First-principles data

InGaZnO$_4$ (amorphous, quench rate = 3 K/ps), O atom (bonded to 2 In, 1 Ga and 1 Zn; 2.81 Å from the defect) at interstitial H (charge -1; as H on metal; nearest metals In at 1.9 Å, In at 2.0 Å, Ga at 2.7 Å, Ga at 2.8 Å and Zn at 3.0 Å) by r²SCAN (remark: not checked against measurements; a learned potential made the glass; usually not the lowest form at this charge; without the cell's charged background, about 0.2 eV higher per unit of positive charge; with the core hole its sign may differ) → initial-state O 1s binding-energy shift (relative to its element's mean in the defect-free film) 0.03 eV, initial-state O 1s binding-energy shift (relative to the same atom without the defect) -0.02 eV